DFT results

With r2SCAN+rVV10 shifted to the HSE06 gap, we obtain for 2H-TaS2 an onset of direct absorption at 10 per μm of 0.59 eV.
Calculations on LiCa2HgF8 (P-1) with r2SCAN shifted to the HSE06 gap yield an onset of direct absorption at 10 per μm of 2.35 eV.
With r2SCAN+rVV10 shifted to the HSE06 gap, we obtain for As2 In1 Rb1 Sn1 (C2/m, No. 12) an onset of direct absorption at 10 per μm of 1.04 eV.
With r2SCAN+U shifted to the HSE06 gap, we obtain for Cr1 F8 Na2 Tl1 (Cmmm, No. 65) an onset of direct absorption at 10 per μm of 4.87 eV.
Calculations on Cs2 Pb3 (C2/c, No. 15) with r2SCAN shifted to the HSE06 gap + spin-orbit coupling yield an onset of direct absorption at 10 per μm of 0.33 eV.
With r2SCAN+rVV10 shifted to the HSE06 gap, we obtain for Br6 Cu1 Hg1 Na2 (P1, No. 1) an onset of direct absorption at 10 per μm of 2.47 eV.
Calculations on Br1 Cl6 K2 U1 (P1, No. 1) with r2SCAN+U shifted to the HSE06 gap yield an onset of direct absorption at 10 per μm of 2.20 eV.
With r2SCAN shifted to the HSE06 gap, we obtain for Ba2 N2 Zn1 (I4/mmm, No. 139) an onset of direct absorption at 10 per μm of 2.53 eV and a direct absorption at 589 nm of 6.4 per μm.
Calculations on K3U2VTe6 (C2/m) with r2SCAN+rVV10 shifted to the HSE06 gap yield an onset of direct absorption at 10 per μm of 0.81 eV.
With r2SCAN shifted to the HSE06 gap, we obtain for Ag1 Mn1 S4 Sn1 (Imma, No. 74) an onset of direct absorption at 10 per μm of 1.11 eV.
With r2SCAN+rVV10 shifted to the HSE06 gap, we obtain for Hg3BrF (Imm2) an onset of direct absorption at 10 per μm of 2.75 eV and a direct absorption at 589 nm of 8.0 per μm.
Calculations on B1 Mn1 Ni1 O4 (Pc, No. 7) with r2SCAN+U shifted to the HSE06 gap yield an onset of direct absorption at 10 per μm of 3.06 eV.
With r2SCAN+rVV10 shifted to the HSE06 gap, we obtain for Tl2TmNpSe4 (P2/m) (remark: 4f levels left out) an onset of direct absorption at 10 per μm of 2.52 eV.
Calculations on C26H28O2S4 (P-1, No. 2) with r2SCAN+rVV10 shifted to the HSE06 gap yield an onset of direct absorption at 10 per μm of 1.06 eV.
Calculations on CsNiMnCl6 (C2) with r2SCAN+U+rVV10 shifted to the HSE06 gap yield an onset of direct absorption at 10 per μm of 2.68 eV.
Calculations on Mg1 Np1 Rb1 Te3 (Cmcm, No. 63) with r2SCAN+rVV10 shifted to the HSE06 gap yield an onset of direct absorption at 10 per μm of 2.48 eV and a direct absorption at 589 nm of 8.9 per μm.
Calculations on Bi2 O5 Ti1 (Cmcm, No. 63) with r2SCAN shifted to the HSE06 gap yield an onset of direct absorption at 10 per μm of 3.80 eV.
With r2SCAN+rVV10 shifted to the HSE06 gap, we obtain for Br1 F1 Ge1 (P21/m, No. 11) an onset of direct absorption at 10 per μm of 4.10 eV.
Calculations on Ca1 H1 O12 P3 V2 (P21/c, No. 14) with r2SCAN+U shifted to the HSE06 gap yield an onset of direct absorption at 10 per μm of 4.97 eV.
Calculations on Cl6 Mn1 Pu1 (C2/m, No. 12) with r2SCAN+U+rVV10 shifted to the HSE06 gap yield an onset of direct absorption at 10 per μm of 2.72 eV and a direct absorption at 589 nm of 8.5 per μm.
Calculations on RbAtBr2 (R-3m) with r2SCAN+rVV10 shifted to the HSE06 gap yield an onset of direct absorption at 10 per μm of 4.39 eV.